Ca4Ni (space group Pm-3m) | DFT (LDA) | E_f: 0.0 eV/atom
Mo₃Ru₅ (space group #187) | rev-vdW-DF2 (remark: doubtful: it includes the strain energy of another functional's geometry) | E_f: 0.0 eV/atom
Y2AgSn (space group Fm-3m) | PET-OMat-S (machine-learned potential) | mean atomic volume: 25 Å³ per atom
MgCdSn₂P₄ (space group #82) | DFT (r2SCAN) | calculated density: 4.099 g/cm³ | mean NN distance: 2.530 angstrom | lattice parameter a: 5.915 angstrom | unit-cell edge length c: 11.54 angstrom | average Sn-site bond length (4 nearest neighbors): 2.520 angstrom